When O on N's site next to Ti on Al's site in wurtzite AlN in P63mc (charge 0, spin 1, about Cs symmetry, nucleus: N with 3 Al at 1.85 to 1.86 Å and 1 Ti at 2.14 Å, 2.14 Å from the atom with the most spin) is calculated with HSE06 hybrid DFT, the ¹⁴N Fermi contact hyperfine constant is -2.45 MHz, the ¹⁴N dipolar HFCC A$_{dip}$ (A∥ = A$_{iso}$ + 2A_dip) is 0.37 MHz, the ¹⁴N NQCC is -0.30 MHz, the η$_{EFG}$ is 0.70, the spin density integrated over the atom's Voronoi cell is 0.035 electrons and the integrated s spin density inside the atomic PAW sphere is -0.002 electrons.

We ran r2SCAN on HSE06 geometries on substitutional B on the Ga site adjacent to substitutional P on the N site (BGa–PN) in wurtzite GaN in P6$_3$mc (charge +1, spin 1/2, about Cs symmetry, nucleus: N with 1 B at 1.58 Å and 3 Ga at 2.00 to 2.09 Å, 2.87 Å from the atom with the most spin) (remark: this charge is never the stable one; in a test radical the isotropic part was over 25% off the all-electron value) and found that its ¹⁴N Fermi contact hyperfine constant is 11.3 MHz and its ¹⁴N dipolar HFCC A$_{dip}$ (A∥ = A$_{iso}$ + 2A_dip) is 4.85 MHz.

We ran PBEsol on HSE06 geometries on B on the N site (BN) in c-BN (charge 0, spin 1, about Cs symmetry, nucleus: N with 4 B at 1.54 to 1.58 Å, 2.57 Å from the atom with the most spin, mean of 2 alike) (remark: the ground state is unsure) and found that its ¹⁴N Fermi contact hyperfine constant is 3.46 MHz, its ¹⁴N dipolar HFCC A$_{dip}$ (A∥ = A$_{iso}$ + 2A_dip) is 1.50 MHz, its ¹⁴N NQCC is -0.25 MHz and its spin density integrated over the atom's Voronoi cell is 0.053 electrons.

We ran PBEsol on HSE06 geometries on substitutional Al on the Si site adjacent to substitutional Ti on the Si site (AlSi–TiSi) in β-Si$_3$N$_4$ (charge 0, spin 1/2, about C1 symmetry, nucleus: N with 3 Si at 1.74 to 1.76 Å, 2.86 Å from the atom with the most spin) and found that its ¹⁴N Fermi contact hyperfine constant is 3.47 MHz, its ¹⁴N dipolar HFCC A$_{dip}$ (A∥ = A$_{iso}$ + 2A_dip) is 4.71 MHz, its ¹⁴N NQCC is -1.43 MHz and its spin density integrated over the atom's Voronoi cell is 0.090 electrons.